Computed values

Formula; Space group; Functional; Reflectance at a wavelength of 450 nm [%]; Reflectance at a wavelength of 550 nm [%]; Reflectance at a wavelength of 633 nm [%]; Reflectance at a wavelength of 650 nm [%]
Sn4SbTe5; I4/m; r2SCAN+rVV10; 74; 75; 78; 78
Al2Ir2MgNiZr3; Amm2, #38; DFT-r2SCAN; 52; 57; 57; 57
Ga2Li2Pt; R-3m, #166; DFT-r2SCAN; 44; 62; 61; 62
Au3IrY4; P4/mmm, #123; DFT-r2SCAN; 32; 37; 48; 51
Ag3Ca2Zn; Fmmm, #69; DFT-r2SCAN; 76; 73; 69; 67
Rh3Sc2Zn2; C2/m, #12; DFT-r2SCAN; 42; 49; 56; 56
AuN2STi4; P-6m2, #187; DFT-r2SCAN; 50; 53; 57; 56
In6Ir4La; I-42m, #121; DFT-r2SCAN; 40; 44; 47; 47